Computed values

Q: What does RPBE//rev-vdW-DF2 give for the surface step CH₃C(O)O* + O* → CH₂C(O)O* + OH* on the (10-11) face of ruthenium?
A: The barrier height from the separately adsorbed reactants is 1.91 eV.

Q: What does rev-vdW-DF2 give for the reaction MoO2(acac)2* + O* → MoO2(acac)* + CH3C(O)2CHC(CH3)O* on Mo(110) (acac: acetylacetonate) (remark: this method missed its lab check; the saddle has no imaginary mode on a rigid slab)?
A: The barrier height from the separately adsorbed reactants is 1.61 eV.